First-principles data

With DFT-PBEsol, we obtain for BaCuGe3 (space group I4mm) a density of states within about 0.4 eV of the Fermi level of 0.247 states/eV per atom and a highest zone-centre vibration of the computed cell of 206.2 cm⁻¹. With hybrid DFT (HSE06), we obtain for LaYBiTe (space group Cm) a density of states within about 0.4 eV of the Fermi level of 0.395 states/eV per atom. Calculations on Zr2SeS (space group Imma) with LAK yield a density of states within about 0.4 eV of the Fermi level of 0.574 states/eV per atom. With PBEsol+SOC, we obtain for the vanadium tin telluride V4SnTe8 (space group F-43m) a density of states within about 0.4 eV of the Fermi level of 0.562 states/eV per atom, a largest spin moment on one atom of 1.053 μB and a largest orbital moment on one atom, in size of 0.003 μB. With SOGGA, we obtain for SnPbGe2CSi3 (space group Pm) (remark: doubtful) a density of states within about 0.4 eV of the Fermi level of 0.301 states/eV per atom. With HSE03, we obtain for the Ta-Mo compound Ta2Mo (space group P4/mmm) a density of states within about 0.4 eV of the Fermi level of 0.825 states/eV per atom. With DFT-PBEsol, we obtain for Y6C3Se2S (space group C2/m) a density of states within about 0.4 eV of the Fermi level of 0.153 states/eV per atom, a shear modulus (Hill average) of 74.45 GPa, a Young's modulus (Hill average) of 181.1 GPa, a highest zone-centre vibration of the computed cell of 454.9 cm⁻¹, an energy of mixing from Y2CS and Y2CSe in the R-3m structure of 5.214 meV/atom and a Poisson's ratio (Hill average) of 0.216. With DFT-PBEsol, we obtain for the scandium manganese ruthenium silicide Sc2Mn3RuSi4 (space group C222) (remark: doubtful: it relaxed to a cell whose proportions differ from the given one's by over 8%) a density of states within about 0.4 eV of the Fermi level of 0.631 states/eV per atom, a spin polarisation near the Fermi level of -10.40 %, a shear modulus (Hill average) of 60.81 GPa, a Young's modulus (Hill average) of 161.6 GPa, a highest zone-centre vibration of the computed cell of 493.0 cm⁻¹ and a largest spin moment on one atom of 2.244 μB. Calculations on the Pt-Co-Al-Ga compound Pt2Co4AlGa5 (space group I4/mmm) with DFT (r2SCAN) yield a density of states within about 0.4 eV of the Fermi level of 0.348 states/eV per atom. Calculations on Ti4ZrS5Se5 (space group P3m1) with DFT (r2SCAN) yield a density of states within about 0.4 eV of the Fermi level of 0.264 states/eV per atom. With WC, we obtain for the barium strontium copper oxide BaSrCu3O5 (space group Amm2) a density of states within about 0.4 eV of the Fermi level of 0.279 states/eV per atom. Calculations on FeCoNi3 (space group Cm) with DFT-PBEsol yield a density of states within about 0.4 eV of the Fermi level of 1.154 states/eV per atom, a spin polarisation near the Fermi level of -52.92 % and a largest spin moment on one atom of 2.444 μB. With DFT-PBEsol, we obtain for the Nb-V-Ni compound Nb3VNi8 (space group Immm) (remark: doubtful: it relaxed to a cell whose proportions differ from the given one's by over 8%) a density of states within about 0.4 eV of the Fermi level of 0.669 states/eV per atom, a shear modulus (Hill average) of 63.00 GPa, a Young's modulus (Hill average) of 172.8 GPa, a highest zone-centre vibration of the computed cell of 271.7 cm⁻¹, an energy of mixing from NbNi2 and VNi2 in the I4/mmm structure of 10.38 meV/atom and a Poisson's ratio (Hill average) of 0.371. With HISS, we obtain for the Al-Pt compound AlPt (space group Pmma) (on the lattice of CoPt) a density of states within about 0.4 eV of the Fermi level of 0.230 states/eV per atom. With DFT-PBEsol, we obtain for GeSi11C2 (space group R3m) (-0.8% uniaxial strain along [0001]) a density of states within about 0.4 eV of the Fermi level of 0.124 states/eV per atom, an energy relative to the unstrained cell of 0.759 meV/atom and a uniaxial stress, positive in tension of -1.751 GPa. Calculations on TaSe2 (space group P-6m2) (-1% biaxial strain in the (0001) plane) with DFT (LDA) yield a density of states within about 0.4 eV of the Fermi level of 0.673 states/eV per atom. Calculations on MnCu (space group P4/mmm) (on the lattice of MnPd) with WC yield a density of states within about 0.4 eV of the Fermi level of 0.687 states/eV per atom and a largest spin moment on one atom of 3.499 μB. Calculations on the Ni-Cu compound NiCu (space group Pmmn) with AM05 yield a density of states within about 0.4 eV of the Fermi level of 1.268 states/eV per atom, a spin polarisation near the Fermi level of -24.83 % and a largest spin moment on one atom of 0.259 μB. With DFT-PBEsol, we obtain for SrMgAuGe2 (space group I-4m2) a density of states within about 0.4 eV of the Fermi level of 0.236 states/eV per atom and a highest zone-centre vibration of the computed cell of 272.0 cm⁻¹. With DFT-PBEsol, we obtain for the Pt-Ag compound PtAg3 (space group Pm-3m) a density of states within about 0.4 eV of the Fermi level of 0.326 states/eV per atom. With DFT (r2SCAN), we obtain for the Mn-Co compound MnCo4 (space group I4/m) a density of states within about 0.4 eV of the Fermi level of 0.735 states/eV per atom, a spin polarisation near the Fermi level of -59.72 % and a largest spin moment on one atom of 3.494 μB. With LDA+U, we obtain for the molybdenum lead oxide MoPbO2 (space group C2/m) a density of states within about 0.4 eV of the Fermi level of 0.368 states/eV per atom and a largest spin moment on one atom of 2.485 μB. Calculations on the Rh-Ni-Ru-Al compound Rh4NiRuAl6 (space group I4/mmm) with DFT (r2SCAN) yield a density of states within about 0.4 eV of the Fermi level of 0.293 states/eV per atom. Calculations on the cobalt hafnium germanide Co2HfGe2 (space group I4/mmm) with AM05 yield a density of states within about 0.4 eV of the Fermi level of 0.708 states/eV per atom.